zinc blende AlN with Zn on 12.5% of the cation sites and W on 4.17% of the cation sites, stress-free, one quasi-random Al40Zn6W2N48 cell by r²SCAN (remark: not checked against measurements) -> total energy difference with respect to the wurtzite phase 27.5 meV per formula unit
sphalerite-structure Al0.75Sc0.25N:(Mg,Zr) with 8.33 at.% Mg and 8.33 at.% Zr relative to all cations, stress-free, one quasi-random Al28Sc12Zr4Mg4N48 cell by r²SCAN (remark: not checked against measurements) -> total energy difference with respect to the wurtzite phase 119.2 meV per formula unit
sphalerite-structure ZnO:(Li,Al) with 16.7 at.% Li and 16.7 at.% Al relative to all cations, stress-free, one quasi-random Zn32Li8Al8O48 cell by LDA (remark: not checked against measurements) -> total energy difference with respect to the wurtzite phase -8.2 meV per formula unit
rock salt-type AlN:B,La (4.17% B, 4.17% La, relative to all cations), stress-free, one quasi-random Al44B2La2N48 cell by r²SCAN (remark: the same calculation in r2SCAN+rVV10 missed its lab check) -> total energy difference with respect to the wurtzite phase 455.1 meV per formula unit